{"formula": "ordered Hf0.75Zr0.25O2", "sg": "Pmm2", "case": "neutral H interstitial (H_i), 24 atoms per supercell, pure elements as reference", "xc": "LDA", "remark": "doubtful: it includes the strain energy of another functional's geometry", "E_form [eV]": 2.4}
{"formula": "SiSn", "sg": "Cm", "case": "neutral Sn vacancy (site 5 of 5), 30-atom cell, Sn-rich", "xc": "PET-OMAD-S (machine-learned potential)", "E_form [eV]": 0.0}
{"formula": "ordered Cd0.75Zn0.25S", "sg": "P3m1", "case": "neutral Cd vacancy (V_Cd) (site 2 of 3), biaxially strained by -2.4% in the (0001) plane (ordered-cell indices), supercell of 32 atoms, chemical potentials of the pure elements", "xc": "RPBE", "remark": "doubtful: it includes the strain energy of another functional's geometry", "E_form [eV]": 2.3}
{"formula": "KBe2BO3F2", "sg": "R32", "case": "neutral Li interstitial (Li_i), 36 atoms per supercell, pure elements as reference", "xc": "r²SCAN+rVV10", "remark": "doubtful: it includes the strain energy of another functional's geometry", "E_form [eV]": 1.7}
{"formula": "AlB2-type VB2", "sg": "P6/mmm", "case": "neutral N interstitial (N_i), 24-atom host supercell, B-rich regime", "xc": "r2SCAN", "E_form [eV]": 5.1}
{"formula": "Cd2HgS2Se", "sg": "P3m1", "case": "neutral H interstitial (H_i), 24 atoms per supercell, pure elements as reference", "xc": "r2SCAN", "remark": "doubtful: it includes the strain energy of another functional's geometry", "E_form [eV]": 0.9}
{"formula": "Y3Si2I", "sg": "P-3m1", "case": "neutral Si vacancy (V_Si), 24 atoms per supercell, pure elements as reference", "xc": "PET-OMat-S (machine-learned potential)", "E_form [eV]": 1.8}
{"formula": "W2MoGe2Si4", "sg": "Imm2", "case": "neutral W vacancy (V_W), 27 atoms per supercell, pure elements as reference", "xc": "PET-OMAD-S (machine-learned potential)", "E_form [eV]": 2.9}
{"formula": "ordered TiSi0.75Ge0.25", "sg": "Fmmm", "case": "neutral Ti vacancy (V_Ti) (site 1 of 2), 32 atoms per supercell, pure elements as reference", "xc": "MACE-MPA-0 (machine-learned potential)", "E_form [eV]": 1.4}
{"formula": "jacutingaite Pt2HgSe3", "case": "neutral Hg vacancy (V_Hg), 36 atoms per supercell, pure elements as reference", "xc": "MACE-MPA-0 (machine-learned potential)", "E_form [eV]": 0.4}
{"formula": "ordered Sn0.5Ge0.5O2", "sg": "Cmmm", "case": "neutral O vacancy (V_O) (next to 1 Ge and 2 Sn), 24 atoms per supercell, pure elements as reference", "xc": "PBEsol", "E_form [eV]": 3.9}
{"formula": "marcasite FeS2", "case": "neutral S antisite on the Fe site (S_Fe), 24-atom host supercell, S-rich regime", "xc": "PBE", "E_form [eV]": 4.3}
{"formula": "Tl3AsSe2S", "sg": "Cm", "case": "neutral As vacancy (V_As), 28 atoms per supercell, pure elements as reference", "xc": "PBEsol", "remark": "doubtful: it includes the strain energy of another functional's geometry", "E_form [eV]": 1.8}
{"formula": "ordered WS0.5Se1.5", "sg": "P3m1", "case": "neutral H interstitial (H_i), 24 atoms per supercell, pure elements as reference", "xc": "PBE+D3(BJ)", "E_form [eV]": 1.0}
{"formula": "argutite (GeO2)", "case": "neutral O vacancy (V_O), 48-atom host supercell, Ge-rich regime", "xc": "PET-OMat-S (machine-learned potential)", "E_form [eV]": 2.0}
{"formula": "MgGaAlO4", "sg": "Imma", "case": "neutral Al antisite on the Mg site (Al_Mg), 28 atoms per supercell, pure elements as reference", "xc": "PBE+D3", "remark": "doubtful: it includes the strain energy of another functional's geometry", "E_form [eV]": 2.1}
{"formula": "Ga8Te3Se3S2", "sg": "Pm", "case": "neutral S vacancy (site 1 of 2), 32-atom cell, from the pure elements", "xc": "LDA", "remark": "doubtful: it includes the strain energy of another functional's geometry", "E_form [eV]": 3.2}
{"formula": "ordered Ge0.5Si2.5N4", "sg": "R-3m", "case": "neutral N vacancy (V_N) (next to 4 Si), 28 atoms per supercell, pure elements as reference", "xc": "AM05", "remark": "doubtful: it includes the strain energy of another functional's geometry", "E_form [eV]": 5.4}
{"formula": "YSc2AlN4", "sg": "P2", "case": "neutral Y vacancy (V_Y) (site 1 of 2), 32 atoms per supercell, pure elements as reference", "xc": "r2SCAN", "remark": "doubtful: it includes the strain energy of another functional's geometry", "E_form [eV]": 9.1}
{"formula": "Li2HgI4", "sg": "P-42m", "case": "neutral Hg vacancy (V_Hg), 28 atoms per supercell, pure elements as reference", "xc": "PBE", "E_form [eV]": 2.3}
{"formula": "Ni2Si", "sg": "Fm-3m", "case": "neutral Si interstitial, 24-atom cell, Ni-rich", "xc": "RPBE", "remark": "doubtful: it includes the strain energy of another functional's geometry", "E_form [eV]": 1.3}
{"formula": "CuAgBr2", "sg": "P-4m2", "case": "neutral Ag vacancy (V_Ag), 32 atoms per supercell, pure elements as reference", "xc": "r2SCAN", "E_form [eV]": -0.2}
{"formula": "ordered W0.5Mo0.5Se2", "sg": "C2/m", "case": "neutral native Se interstitial (Se_i), 24 atoms per supercell, pure elements as reference", "xc": "PET-OMAD-S (machine-learned potential)", "remark": "doubtful: it includes the strain energy of another functional's geometry", "E_form [eV]": 2.5}
{"formula": "HfSSe", "sg": "Pm", "case": "neutral Se vacancy (V_Se) (site 4 of 4), 24 atoms per supercell, pure elements as reference", "xc": "PBE+D3(BJ)", "remark": "doubtful", "E_form [eV]": 3.7}